Simulation summary

Compound  System  Method  Remark  Binding energy (positive = bound) relative to interstitial H located 7.0 Å into the Si, with the Fermi level at the Si valence band maximum [eV]  Energy released on capture of an interstitial H atom from 7.0 Å inside the Si with the Fermi level midway between the VBM and CBM of Si [eV]  Binding energy with respect to the hydrogen interstitial 7.0 Å deep in the silicon (positive when bound) for a Fermi level at the silicon conduction band edge [eV]
N_Si–H near the SiO₂-on-Si(001) interface, model 2  8.3 Å into the Si from interface 1  HSE06  one site in one model; the passivant doesn't stay bonded at the defect; not checked against measurements  1.15  2.09  1.69